{"formula": "vapor-phase NH₃ addition to MoO₂I₂ producing Mo(NH₂O)(OH)I₂", "xc": "ωB97X-D3(BJ)", "q(Mo) (Hirshfeld, reactant 1) [e]": 0.75, "length of the hydrogen–nitrogen bond that reacts in the second reactant [Å]": 1.01, "MBO(H–N) for the reacting bond in the second reactant": 1.00}
{"formula": "homogeneous gas-phase silylation step TiBr₄ + SiH₂Cl₂ → Ti(SiHCl₂)Br₃ + HBr", "xc": "transition-state theory with Eckart tunneling on ωB97M-V//ωB97X-D3(BJ)", "remark": "not checked against measurements", "log10 of the reaction efficiency k/k_coll at 100 °C in the high-pressure limit": -31.5, "log10 of the reaction efficiency k/k_coll at 200 °C in the high-pressure limit": -25.8, "log10 of the reaction efficiency k/k_coll at 300 °C in the high-pressure limit": -22.0, "log10 of the reaction efficiency k/k_coll at 400 °C in the high-pressure limit": -19.4}
{"formula": "tetragonal zirconium trialuminide", "sg": "I4/mmm, #139", "case": "native Zr interstitial, D023 structure", "xc": "RPBE + defect scattering theory", "remark": "not checked against measurements; another form may be the real one", "isotropic average of the dilute-limit defect resistivity per at.% [μΩ cm per at.%]": 18.0}
{"formula": "an extra Sb atom in hydrogenated amorphous silicon carbonitride (SiCN:H) with 39% H", "case": "charge +2, Fermi level at mid-gap, mean over cells' lowest sites", "xc": "HSE06 on r2SCAN geometries", "remark": "not checked against measurements; the glass is a bond-switching model", "E_sol (ref. free Sb atom) [eV]": 1.80}
{"formula": "CH₃C(C)CH_ads on tungsten (110)", "xc": "r2SCAN+rVV10//rev-vdW-DF2", "remark": "the same calculation in rev-vdW-DF2 missed its lab check", "formation energy ΔEf with respect to gaseous CH₄ and H₂ [eV]": 2.39}
{"formula": "hexagonal tantalum disilicide", "sg": "P6₂22, #180", "case": "Ti atom occupying a Ta lattice site", "xc": "r²SCAN", "q_Bader(Ti) [e]": 1.27, "local magnetic moment on Ti [μ_B]": 0.0, "V_rel [Å3]": -1.2, "d_min(Ti-Si) [Å]": 2.57, "d_min(Ti-Ta) [Å]": 3.24}
{"formula": "NHNH* dissociation to 2 NH* on Rh(211)", "xc": "non-spin-polarized r2SCAN+rVV10//rev-vdW-DF2 in VASP", "remark": "the same calculation in rev-vdW-DF2 missed its lab check; these minima needn't be the lowest", "ΔE‡_fwd relative to the local minimum adjoining the TS on the reactant side [eV]": 0.479, "Ea,rev from the local minimum directly following the TS [eV]": 1.326}
{"formula": "Si(100)-(2×1) with one H on each dimer atom and adsorbed CO₂", "case": "coverage 0.85 per nm², reacted: 1 of its O on 1 Si, its C on 1 Si, inserted into a surface bond, and in the surface 1 Si-Si bond opened", "xc": "RPBE-D3//r2SCAN+rVV10", "remark": "not checked against measurements; other products may be lower", "reactive adsorption energy from the gas (negative if exothermic) [eV]": -0.04}
{"formula": "cubic aluminum", "sg": "Fm3̄m, #225", "case": "Ta substituting for Al at the (111) coherent twin boundary", "xc": "RPBE on rescaled r2SCAN geometries (VASP)", "remark": "not checked against measurements; the reference site may not be converged", "E_seg at the site nearest the fault plane, negative for binding [eV]": -0.056}
{"formula": "Σ29 (423)[11-2] symmetric tilt grain boundary in CsCl-type RhAl", "xc": "PBEsol", "remark": "not checked against measurements", "grain boundary energy per unit area [J m⁻²]": 1.579}
{"formula": "amorphous InZnO_x (In/Zn = 1/1)", "case": "Zn atom (bonded to 4 O; 3.51 Å from the defect) at interstitial H (charge -1; as H on metal; nearest metals Zn at 1.7 Å, In at 1.8 Å, In at 3.1 Å, Zn at 3.1 Å and In at 3.3 Å)", "xc": "HSE06 on r2SCAN geometries", "remark": "such values missed their lab check; a learned potential made the glass; usually not the lowest form at this charge; includes a lasting rearrangement of the glass", "QCC C_Q for Zn-67 [MHz]": -23.2}
{"formula": "reaction of adsorbed Ta(C₂H₅)F₄ with adsorbed H to form adsorbed TaF₄ and adsorbed C₂H₆ on the Al-terminated (110) facet of Al₃Ta", "xc": "rev-vdW-DF2", "remark": "this method puts whole depositions too far uphill", "reaction energy relative to isolated adsorbed species, without coadsorbate interactions [eV]": -0.66}
{"formula": "Si₀.₅Ge₀.₅(100)-(2×1) slab whose dimer atoms each carry one H", "case": "reaction Si-H* + TiCl4 → Si-TiCl3* + HCl (ligand exchange on a hydrogen-ended surface), 1.22 nm² cell", "xc": "transition-state theory on HSE06-D3(BJ)//r2SCAN+rVV10", "remark": "not checked against measurements; one random arrangement of the alloy", "log10 of the rate in s⁻¹ per unoccupied site for gas-phase reactant at 1 Torr crossing the barrier at 100 °C": -9.6, "log10 of the rate in s⁻¹ per unoccupied site for gas-phase reactant at 1 Torr crossing the barrier at 200 °C": -7.1, "log10 of the rate in s⁻¹ per unoccupied site for gas-phase reactant at 1 Torr crossing the barrier at 300 °C": -5.5, "log10 of the rate in s⁻¹ per unoccupied site for gas-phase reactant at 1 Torr crossing the barrier at 400 °C": -4.3, "log10 k (s⁻¹) for barrier crossing from the adsorbed state, 100 °C": -5.8, "log10 k (s⁻¹) for barrier crossing from the adsorbed state, 200 °C": -1.9}
{"formula": "PF₃ adsorbed on P-precovered Ir(111) with 5.0 P atoms per nm²", "case": "1.61 nm² cell", "xc": "rev-vdW-DF2", "remark": "the surface itself rearranges; the layer rearranges into a higher form than its reference, and a lower one may exist", "net Bader charge of the adsorbate [e]": 0.12, "ΔWF on adsorption [eV]": 0.01, "ω_max of the adsorbate (harmonic) [cm^-1]": 839}
{"formula": "InMe3 adsorbed on bare AlN(10-10)", "case": "coverage 1.08 per nm², reacted: split into InCH3 (on N) and 2 × CH3 (on Al), 2 In-C bonds opened", "xc": "RPBE-D3//r2SCAN+rVV10", "remark": "not checked against measurements; other products may be lower", "reactive adsorption energy from the gas (negative if exothermic) [eV]": -2.58}
{"formula": "HfO₂:(La,Nb) in the polar Pca2₁ phase, on 6.25% and 6.25% of cation sites respectively", "case": "(001) film at -2% biaxial strain, one quasi-random Hf28La2Nb2O64 cell, single domain, axis 1 the long one and 3 along the polarization as counted from fluorite", "xc": "LDA", "remark": "not checked against measurements", "C11 [GPa]": 453, "C22 [GPa]": 414, "C33 [GPa]": 417, "C23 [GPa]": 164, "C13 [GPa]": 159, "C12 [GPa]": 208}
{"formula": "2H-molybdenum ditelluride", "case": "interstitial P", "xc": "HSE06", "remark": "a lower state may be missing; not converged with the cell's size; this method missed its lab check on levels", "0–0 transition energy for hole capture starting from charge state 0 [eV]": 0.91, "lattice reorganization energy λ (h⁺ capture, initial q = 0) [eV]": 0.20, "mean energy of the phonons coupled to hole capture by a centre of charge 0 [meV]": 19, "Huang–Rhys factor S (lower bound, hole capture, q = 0)": 10.3, "ΔEb (classical, nonradiative hole capture, q = 0) [eV]": 0.64, "peak photon energy emitted if hole capture by the 0 charge state is radiative [eV]": 0.71}
{"formula": "wurtzite GaN", "sg": "P63mc", "case": "interstitial W, net spin 0 μB at charge +4 and 1 μB at charge +3, in a metastable form at charge +4", "xc": "HISS", "offset ΔQ of the potential energy curve minima for charge states +4 and +3 [amu^½ Å]": 3.05, "maximum ionic displacement between the +4 and +3 charge states [Å]": 0.28}
{"formula": "reaction Ru(CH2CHCHCH2)(PhEt)* → Ru(CH2CHCHCH)(PhEt)* + H* on Ru(10-11)", "case": "PhEt: ethylbenzene", "xc": "optB88-vdW//rev-vdW-DF2", "remark": "the same calculation in rev-vdW-DF2 missed its lab check; the barrier may be far too high, as the path may not begin at the reactant's lowest pose", "activation energy (Ea) relative to the adsorbed reactant state [eV]": 0.88, "transition-state energy relative to the gas-phase reactant [eV]": -3.97}
{"formula": "Cu(111) (clean surface)", "case": "reaction RuO4 → RuO3* + O* at a full inhibitor layer of acetylacetone (enol) (bound by Hacac → C5H7O2* + ½ H2; 2.7 per nm²), less one molecule per cell,, 1.48 nm² cell, gas at 10 Pa", "xc": "transition-state theory on rev-vdW-DF2//r2SCAN+rVV10", "remark": "not checked against measurements; the product can fall back, so it assumes a further step that takes 1 s; with estimated vibrations", "log10(net TOF / s⁻¹) at 150 °C, without competing reactions": -7.0, "log10(net TOF / s⁻¹) at 250 °C, without competing reactions": -5.5, "log10(net TOF / s⁻¹) at 350 °C, without competing reactions": -4.5}
{"formula": "InGaZnO₄ in the amorphous state", "case": "In atom (bonded to 5 O at 2.09 to 2.22 Å), defect-free, quenched sample 5", "xc": "r2SCAN with semicore states", "remark": "such values missed their lab check, which had only other elements; a learned potential made the glass", "nuclear quadrupole interaction constant C_Q(¹¹⁵In) [MHz]": 301}
{"formula": "reaction of MoO₂F₂ with HCl to form MoO₂ClF and HF in the gas phase", "xc": "ωB97M-V//ωB97X-D3(BJ)", "remark": "this method missed its lab check on activation energies", "activation enthalpy at 298 K relative to the separated reactants on the singlet surface [kJ mol⁻¹]": 38.8}
{"formula": "Al4Ca", "sg": "I4/mmm", "case": "randomly placed Ca atoms on Al sites, 6.0 per 100 lattice sites, or 8% of the Al sites, atoms at rest, averaged over directions", "xc": "LDA + Kubo-Greenwood on PBEsol geometries", "remark": "not checked against measurements; the lattice partly rebuilt itself on relaxing", "residual (zero-temperature) resistivity [micro-ohm cm]": 136, "residual resistivity per unit defect concentration [μΩ cm per % of sites]": 23}
{"formula": "CH₃C adlayer on the Ni(111) surface", "case": "0.85 nm² cell", "xc": "RPBE//rev-vdW-DF2", "remark": "not checked against measurements", "average formation energy per adsorbate at a coverage of 1.2 nm⁻², relative to gas-phase CH₄ and H₂ [eV]": 1.95, "average formation energy per adsorbate at a coverage of 3.5 nm⁻², relative to gas-phase CH₄ and H₂ [eV]": 1.99, "average formation energy per adsorbate at a coverage of 4.7 nm⁻², relative to gas-phase CH₄ and H₂ [eV]": 2.00, "average formation energy per adsorbate at a coverage of 5.9 nm⁻², relative to gas-phase CH₄ and H₂ [eV]": 2.09, "average formation energy per adsorbate at a coverage of 7.1 nm⁻², relative to gas-phase CH₄ and H₂ [eV]": 2.19, "average formation energy per adsorbate at a coverage of 8.3 nm⁻², relative to gas-phase CH₄ and H₂ [eV]": 2.30}
{"formula": "non-crystalline In–Ga–Zn oxide with [In]:[Ga]:[Zn] = 2:1:2", "case": "O atom (bonded to 2 In, 1 Ga and 1 Zn; 2.73 Å from the defect) at interstitial H (charge -1; as H on metal; nearest metals In at 1.8 Å, In at 2.0 Å, In at 3.0 Å, Ga at 3.0 Å and Zn at 3.2 Å)", "xc": "r²SCAN", "remark": "such values missed their lab check; a learned potential made the glass; usually not the lowest form at this charge", "¹⁷O C_Q [MHz]": -2.62, "EFG tensor asymmetry": 0.71}
{"formula": "L12 PtCu₃", "case": "r2SCAN structure", "xc": "LAK", "areal ballistic conductance for transport normal to the (001) plane [×10¹⁵ S/m²]": 0.804, "areal ballistic conductance for transport normal to the (110) plane [×10¹⁵ S/m²]": 0.875, "areal ballistic conductance for transport normal to the (111) plane [×10¹⁵ S/m²]": 0.882}
{"formula": "gaseous Ni(OH)2", "case": "name: dihydroxonickel", "xc": "binary-encounter-Bethe (BEB) theory on Hartree-Fock orbitals with an ωB97M-V threshold", "remark": "not checked against measurements; Hartree-Fock's electronic state may differ from DFT's", "peak electron-impact total ionization cross section (TICS) [Å²]": 6.44, "peak position of the electron-impact ionization cross section [eV]": 104}
{"formula": "the gas-phase dissociative ionization e⁻ + BF3(OH2) → BF2(OH2) + F⁺ + 2 e⁻", "xc": "r2SCAN-D4//ωB97X-D3(BJ)", "remark": "not checked against measurements", "thermochemical reaction threshold ΔE(0 K) [eV]": 24.71}
{"formula": "gas-phase electron–RuO₂I collision process yielding the RuOI⁺ fragment ion, a neutral O atom and 2 free electrons", "xc": "CCSD(T)//ωB97X-D3(BJ)", "remark": "not checked against measurements; some of this molecule's thresholds have a large triples correction; a ground state's spin is unsure", "thermochemical reaction threshold ΔE(0 K) [eV]": 14.06}
{"formula": "gas-phase dissociation GeH2(OMe) → GeH(OMe) + H", "xc": "ωB97M-V//ωB97X-D3(BJ)", "remark": "not checked against measurements", "bond dissociation energy at 0 K [eV]": 1.69}
{"formula": "clean monoclinic ZrO₂(1̄11) substrate after HBr adsorption", "case": "coverage 0.75 per nm², intact", "xc": "RPA+rSE@PBEsol//r2SCAN+rVV10", "remark": "not checked against measurements; at best metastable, as a reacted form is lower in r2SCAN+rVV10", "ΔE_ads (negative means binding) [eV]": -0.49}
{"formula": "free-standing wurtzite (P6_3mc) ZnO(0001) slab with 6 cation layers", "case": "2×2 cell, with 2 × (Cl⁻ added on the positive face and H⁺ added on the negative face) per 36 Å² cell", "xc": "r2SCAN+rVV10", "remark": "not checked against measurements; sensitive to the arrangement of H", "vacuum level of the positively polarized surface relative to the negatively polarized surface [eV]": 2.43}